{"formula": "Ti3MoC3N", "sg": "R3m", "case": "(11-20) slab, 7.6 Å film", "xc": "DFT (r2SCAN)", "vacuum work function [eV]": 3.73}
{"formula": "Hf5NbN6", "sg": "P-6m2", "case": "V_{Nb}^0, 48-atom cell, from the pure elements", "xc": "r²SCAN+SOC", "remark": "doubtful: it includes the strain energy of another functional's geometry", "defect formation enthalpy ΔH_f [eV]": 2.88}
{"formula": "EuRu2As2", "sg": "I4/mmm", "case": "(101) slab, 11.6 Å film", "xc": "DFT (r2SCAN)", "magnetic moment per atom [μB per atom]": 1.42}
{"formula": "Hf2CuZn6", "sg": "P-3m1", "case": "(0001) slab, 11.1 Å film", "xc": "hybrid DFT (HSE06)", "vacuum work function [eV]": 4.43}
{"formula": "YHf4Co5", "sg": "P4/mmm", "xc": "HSE12s", "density of states within about 0.2 eV of the Fermi energy [states/eV per atom]": 0.366, "spin polarisation of the electronic states near the Fermi level [%]": 33.54, "highest spin moment of any atom [Bohr magnetons]": 1.817}
{"formula": "HfTi5In6", "sg": "Immm", "case": "V_{In}^0 (next to 1 Hf, 4 In and 7 Ti), 36-atom cell", "xc": "DFT-PBEsol", "density of states within about 0.4 eV of the Fermi energy [states/eV per atom]": 0.909}
{"formula": "InSnCrF6", "sg": "P3", "case": "isolated sheet, 2 layers", "xc": "LDA+U", "remark": "doubtful", "electron affinity (EA) [eV]": 7.27}
{"formula": "VFe2Pd4Pt2", "sg": "C2/m", "xc": "DFT-PBEsol", "remark": "doubtful", "density of states within about 0.4 eV of the Fermi energy [states/eV per atom]": 0.766, "spin polarisation of the electronic states near the Fermi level [%]": -37.94, "highest spin moment of any atom [Bohr magnetons]": 2.863, "mixing enthalpy with respect to Fmmm VFe2Pd6 and Fmmm VFe2Pt6 [meV/atom]": -7.928}